Computed values

| Formula | Symmetry | Case | Method | Remark | Result |
|---|---|---|---|---|---|
| heterostructure of SiO2 on 4H-SiC with (11-20) substrate orientation | - | C atom (bonded to 1 H at 1.09 Å and 3 Si at 1.86 Å; bonded to the added H; 2.2 Å into the 4H-SiC from the interface) at a Si vacancy with added 2 H (charge -2; 2.2 Å into the 4H-SiC from the interface) in a stack | HSE06 ΔSCF | atoms' shifts narrowly missed their lab check; one small model of the interface | core-level C 1s binding-energy shift (relative to the same atom without the defect) -1.20 eV |
| wurtzite gallium nitride | - | Sc_Ga-As_N pair, charge +2, spin 1, about Cs symmetry, nucleus: Ga with 3 N at 1.89 to 1.91 Å and 1 As at 2.41 Å, 2.41 Å from the atom with the most spin, mean of 2 alike | hybrid DFT (HSE06) | - | quadrupole coupling eQVzz/h of ⁶⁹Ga 54.1 MHz; field-gradient asymmetry η 0.14; net spin on the atom (in its Voronoi cell) 0.066 electrons; net s spin on the atom (in its PAW sphere) -0.007 electrons; net p spin on the atom (in its PAW sphere) 0.030 electrons; net d spin on the atom (in its PAW sphere) 0.022 electrons |
| gallium arsenide | F-43m, no. 216 | As-site Ge at a perfect (undissociated) screw dislocation, Burgers vector 1/2⟨110⟩, line along ⟨110⟩, core structure: glide set, reconstructed with a double period, one defect per 16.0 Å of line | DFT (r2SCAN) | not checked against measurements | transition level above the bulk valence band (+1/-1, at the core) 0.19 eV |
| isolated slab with 6 metal-atom layers built from bulk P21/c ZrO2 in the (001) orientation | - | 2×1 in-plane supercell, bare slab, 1 Sr replacing Zr plus 1 O vacancy in a 54 Å² cell, dopants in the topmost cation layer | one-shot HSE06 on r2SCAN+rVV10 orbitals and geometries | the same calculation in r2SCAN+rVV10 missed its lab check; the doped film is only metastable with the dopants in the middle | segregation energy from the film's middle (negative if favorable) -2.055 eV per Sr |